Simulation summary

Calculations on ZrNb2CN2 (space group P-3m1) with r2SCAN+rVV10 yield an average DOS within approximately ±0.4 eV of the Fermi level of 0.368 states/eV per atom.